{"formula": "Cs₂KAl₃F₁₂", "sg": "#166", "case": "CB electrons", "xc": "HSE06+SOC", "Seebeck coefficient at 300 K (doping 1e+18 per cm³) [μV/K]": -402, "Seebeck coefficient at 300 K (doping 1e+19 per cm³) [μV/K]": -212, "Seebeck coefficient at 300 K (doping 1e+20 per cm³) [μV/K]": -68}